Formula  Case  Method  Remark  Result
non-crystalline SiO2 with 4.1 surface OH groups per square nanometer  MoCl5 adsorbed on a full inhibitor layer of 1,3-dimethylimidazol-2-ylidene (bound by IMe + H* → C5H9N2*; 0.7 per nm²), 1.45 nm² supercell, gas pressure 10 Pa  transition-state theory on HSE06-D3(BJ)//r2SCAN+rVV10  not checked against measurements; one patch of a glass that a learned potential made; the slab has a lower form; with estimated vibrations  log10 of the equilibrium site occupancy (fraction of sites) by the intact molecule at 400 °C, neglecting reactions 0.0
clean (100)-oriented TiN surface  (benzene)(1,3-cyclohexadiene)ruthenium adsorbed on a full inhibitor layer of acetic acid (bound by AcOH → C2H3O2* + ½ H2; 5.6 per nm²), less one molecule per cell,, 1.78 nm² supercell, gas pressure 10 Pa  transition-state theory on r2SCAN+rVV10  not checked against measurements; its electronic state is in doubt; with estimated vibrations  log10 of the equilibrium site occupancy (fraction of sites) by the intact molecule at 250 °C, neglecting reactions -4.0
bare W(110) surface  bis(acetylacetonato)dioxomolybdenum adsorbed on a full inhibitor layer of aniline (bound by aniline → C6H6N* + ½ H2; 2.0 per nm²), less one molecule per cell,, 1.48 nm² supercell, gas pressure 10 Pa  transition-state theory on rev-vdW-DF2//r2SCAN+rVV10  not checked against measurements; with estimated vibrations  log10 of the equilibrium site occupancy (fraction of sites) by the intact molecule at 250 °C, neglecting reactions 0.0
bare Ru(0001) surface  (tert-butylimido)tris(dimethylamido)tantalum adsorbed on a full inhibitor layer of aniline (bound by aniline → C6H6N* + ½ H2; 1.9 per nm²), less one molecule per cell,, 1.57 nm² supercell, gas pressure 10 Pa  transition-state theory on rev-vdW-DF2//r2SCAN+rVV10  not checked against measurements; with estimated vibrations  log10 of the equilibrium site occupancy (fraction of sites) by the intact molecule at 250 °C, neglecting reactions 0.0